Computed values

Task: estimate the r²SCAN result for monoclinic TlLa(CO$_{3}$)$_{2}$ in C2/c.
Answer: mean Bader basin volume (Tl) 29.3 Å³, mean Bader basin volume (La) 18.5 Å³, mean Bader basin volume (C) 3.2 Å³ and mean Bader basin volume (O) 15.9 Å³